crystal  space group  system  method  remark  result  experimental value
LaLu2Cu  P4mm, #99  -  HSE12s  -  lowest optical phonon frequency at Γ (imaginary shown as negative) 60.53 cm-1  -
rock-salt strontia  -  uniaxial [001] strain of +1.5%  SCAN  -  strain energy per atom 1.765 meV/atom; stress along the uniaxial loading direction (positive for tension) 2.282 GPa  -
Zn4SSe2Te  I-42m, #121  uniaxial [001] strain of -3%  r2SCAN0+SOC  -  computed electronic band gap 3.23 eV  -
CsNa2BiF6  R3, #146  -  r²SCAN  -  volume per atom 17.2 Å^3/atom  -
Mg2Zn2S3Te  R3m, #160  biaxial ε∥ = +0.75%, (0001) plane  SevenNet-l3i5 (machine-learned potential)  -  lowest optical phonon frequency at Γ (imaginary shown as negative) 33.42 cm-1  -
27R-silicon carbide  -  uniaxially strained by +3% along [1-100], zero transverse strain  r2SCAN0  -  computed electronic band gap 3.72 eV  unstrained SiC (6H, P63mc): band gap 3.03 eV (300 K)
AlN  Fm-3m  +0.5% biaxial strain in the (001) plane  GGA-PBEsol  -  strain energy per atom 0.608 meV/atom; average in-plane stress (σxx + σyy)/2 (tensile > 0) 2.402 GPa  -
NiAs-type TiAs  P63/mmc  +1.5% shear strain between [11-20] and [1-100]  GGA-PBEsol  -  intrinsic resistivity at 300 K 37.7 μΩ cm  -
Mg2LiCuV2O8  Amm2, #38  -  r²SCAN  doubtful  directional harmonic mean hole mass ⟨1/mh*⟩⁻¹ 2.695 m0  -
Hf2WAl3  R-3m, #166  -  PET-OMAD-S (machine-learned potential)  without LO-TO splitting  highest phonon wavenumber at q = 0 (without LO–TO splitting) 484 cm-1  -
AlClBrI  P2_1/m, #11  -  rVV10  -  enthalpy of formation -1.24 eV/atom  -
Na4InI5  Immm, #71  -  B3PW91  -  computed electronic band gap 3.43 eV  -